compound & space group & system & functional & remark & substitution energy [eV] \\
\hline
SnCdSeTe & R3m & indium substitutional on tin, 1 out of 7 & DFT (LDA) & doubtful: it includes the strain energy of another functional's geometry & -0.2 \\
Ta2NbC2Si & I4mm & Hf substituting for Nb, 1 in 5 & BLYP & doubtful: it includes the strain energy of another functional's geometry & -0.3 \\
cubic STO & - & gallium substitutional on titanium, 1 out of 8 & r2SCAN+D3(BJ)-ATM & - & 6.1 \\
MgHgS2 & R3m & aluminum substitutional on mercury, +1.5% (0001) biaxial strain ({111} of the parent cubic lattice), 1 out of 7 replaced & DFT-PBEsol & - & -1.5 \\
BaFe2Al9 & P6/mmm & manganese substitutional on iron, 1 out of 4 & DFT-PBEsol & - & 0.7 \\
In2GaAlP4 & P3m1 & zinc substitutional on aluminum, 1 out of 4 & DFT-PBEsol & - & 1.2 \\
SnPtS2Se2 & P3m1 & arsenic substitutional on selenium (site 1 of 4), 1 out of 12 & PET-OMat-S+D3(BJ) (machine-learned potential) & - & 0.6 \\
InGaScSb3 & I4mm & Cd substituting for In, 1 in 5 & DFT-r2SCAN & - & 0.3 \\
M-YTaO4 & C2/c & Hf substituting for Y, 1 in 4 & DFT-PBE & doubtful & 2.2 \\
lithium bromide (LiBr) & I4/mmm & selenium substitutional on bromine, doped at 1 in 16, biaxially strained by +2% in the (001) plane & MACE-MPA-0 (machine-learned potential) & - & 2.3 \\
Cu2Bi2Al2S3Cl8 & P63/m & Sb substituting for Bi, 1 in 4 & PET-OMat-S (machine-learned potential) & doubtful: it includes the strain energy of another functional's geometry & 0.4 \\
TaNbCr4 & F-43m & manganese substitutional on tantalum, 1 out of 4 & vdW-DF-C09 & doubtful: it includes the strain energy of another functional's geometry & 1.1 \\